First-principles data

Ge13C (space group I-4m2, tetragonal), +2% biaxial strain parallel to (001), zero out-of-plane strain
functional: PET-OMAD-S (machine-learned potential)
remark: without LO-TO splitting
highest optical phonon frequency at Γ: 445 1/cm

TeBr3 (space group Cm, monoclinic)
functional: r²SCAN+D3(BJ)
remark: without LO-TO splitting
highest optical phonon frequency at Γ: 227 1/cm

Zn3SeC3 (space group P-6m2)
functional: DFT (PBEsol)
remark: without LO-TO splitting
highest optical phonon frequency at Γ: 1418 1/cm

TaGe2 (space group P6222)
functional: r2SCAN meta-GGA
remark: without LO-TO splitting
highest optical phonon frequency at Γ: 251 1/cm